First-principles data

A Ga atom (bonded to 5 O at 1.83 to 2.23 Å) in melt-quenched amorphous InGaZnO<sub>4</sub> (quench rate 3 K/ps) (pristine, quenched model 7) was studied in r²SCAN with semicore states (remark: such values missed their lab check; a learned potential made the glass), where its nuclear quadrupole coupling constant C_Q of ⁷¹Ga equals -25.0 MHz.